{"formula": "Cu2Se (copper(I) selenide)", "sg": "P-3m1, no. 164", "xc": "r2SCAN meta-GGA", "calculated band gap [eV]": 0.14, "experimental value": "Cu2Se (fluorite, Fm-3m): band gap = 1.2 eV (300 K, direct, uncertain)"}